| crystal | case | functional | Wiberg bond index between Ge and the ligand's phenolic O | WBI_min(Ge–OH) | largest Ge–hydroxide Wiberg bond order |
|---|---|---|---|---|---|
| [Ge(C6H5O)(OH)4]− in water | trigonal bipyramidal, singlet, ligand bound by 1 phenolic O; ligand, in any protonation state: phenolate | ωB97M-V/SMD//B3LYP-D4 with no outer waters | 0.49 | 0.61 | 0.69 |